DFT results

r2SCAN+D4 gives ZrTe2Se in P21/m a cell volume per atom of 28.4 Å^3/atom.
r2SCAN+rVV10 with independent particles and HSE06's gap, where absorption reaches 1 per μm predicts that Y6PtI10 in P-1 (remark: by direct transitions alone, 0.14 eV above the indirect gap) has an absorption onset (α = 1 μm⁻¹) of 1.24 eV.
r2SCAN+U predicts that CaUF6 in Amm2 (remark: the magnetic order is undecided) has a maximum local magnetic moment of 1.65 μB, a magnetic polarization J of 0.23 T and a FM stabilisation energy against the most favourable competing order of 0.0 meV per magnetic atom.
r2SCAN predicts that Cs2TeO3 in P321 has a cell volume per atom of 26.6 Å^3/atom.
r2SCAN+rVV10, for the best-conducting or the mean polarisation gives TaNbN2Cl2 in Pmm2 a photon energy for an interband contribution of 1 to the imaginary permittivity (light polarized along the best-conducting direction or polarization-averaged) of 0.35 eV and an energy of the first plasmon for the polarisation of highest conductivity or averaged over polarisations of 2.79 eV.
r2SCAN predicts that BaThF6 in P-6m2 has an enthalpy of formation of -4.30 eV/atom.
r2SCAN predicts that LaAgO2 in R-3m has a D_calc of 5.95 g/cm³, an E_hull (compound itself excluded from the hull) of 23 meV atom⁻¹ and a crystal binding energy relative to isolated atoms of 5.49 eV/atom.
HSE06 gives LiTlHPO3 in P3 a calculated band gap Eg of 5.07 eV.
r2SCAN gives ScPd2Be2Al in Cmmm an enthalpy of formation of -0.62 eV/atom.
r2SCAN+rVV10 gives CsPt2Ge2 in I4/mmm a largest principal plasma frequency of 4.02 eV and a plasma frequency anisotropy (ωp,max − ωp,min) of 2.29 eV.
rev-vdW-DF2 predicts that lead(II) oxide (PbO) in P4/nmm has an enthalpy of formation of -1.19 eV/atom. Experimentally, PbO (P4/nmm) has a formation enthalpy of -52.4 kcal/mol (red, II).
r2SCAN+rVV10 predicts that ThBiPo in P4/nmm has a cell volume per atom of 32.5 Å^3/atom.
r2SCAN+rVV10 predicts that zirconium nitride bromide (ZrNBr) in I-4m2 (remark: without LO-TO splitting) has a highest phonon wavenumber at q = 0 (without LO–TO splitting) of 678 1/cm.
PBEsol predicts that YZnGa in P-6m2 has a phonon contribution to the resistivity at T = 300 K along the best-conducting axis of 15.05 μΩ·cm, a ratio of the largest to the smallest principal resistivity of 3.96, an electron-phonon resistivity at 77 K in the Ziman approximation of 3.23 μΩ·cm, a phonon-limited TCR at 300 K of 0.36 % per K, a Drude relaxation time at 300 K of 38.0 fs and a ħω_p (PBEsol) of 2.54 eV.
HSE06 gives Ba3In2O5F2 in I4/mmm a calculated smallest direct band-gap energy Eg,dir of 4.31 eV, a D_calc of 6.29 g/cm³ and an E_hull (compound itself excluded from the hull) of 16 meV atom⁻¹.
HSE06 gives Ba2CaCl6 in Immm a calculated smallest direct band-gap energy Eg,dir of 6.54 eV.
HSE06 predicts that Cu4SI2 in C2 has a calculated band gap Eg of 1.98 eV.
r2SCAN predicts that SrPb2S3 in P-3m1 has a larger of the average electron and hole effective masses of 0.35 m_0.
r2SCAN+rVV10 gives LuBi2O4Cl in P4/mmm a total magnetic moment per atom of 0.00 μB/atom.
HSE06 predicts that Rb2LiSc(BO3)2 in P-3m1 has a cell volume per atom of 12.4 Å^3/atom.
r2SCAN+rVV10 gives Cs3Sb2I6Cl3 in P3m1 an E_hull (compound itself excluded from the hull) of 27 meV atom⁻¹.
HSE06 gives Ba2CuScO4 in P4/mmm a calculated band gap Eg of 3.45 eV.
r2SCAN+rVV10 gives Mn2ZnAs2 in C2/m an enthalpy of formation of -0.24 eV/atom.
r2SCAN gives Nb4NiGa in P4/mcc a total magnetic moment per atom of 0.00 μB/atom.